crystal; space group; system; theory; remark; result
interstitial O at the Σ5 (310)[001] symmetric tilt grain boundary in θ-CuAl2; -; GB solute coverage = 2.2 atoms nm⁻²; DFT (r2SCAN); may include another fault beside the boundary; "d_min(O-Al) 1.89 Å; solute-induced expansion normal to the boundary (relative to the clean boundary) 0.09 Å"
NiAl; Pm-3m; C-O pair (C off-centre on a vacant Ni site and O off-centre on a vacant Ni site), CsCl type structure, 108-site supercell, 2.79 Å apart, on lattice sites 4.05 Å apart, sharing 2 host neighbours, C beside 1 Ni and 4 Al, O beside 4 Al and 1 Ni; DFT (r2SCAN); -; "shortest O-Al interatomic distance 1.96 Å; distance of the oxygen atom from its nominal lattice position 1.20 Å"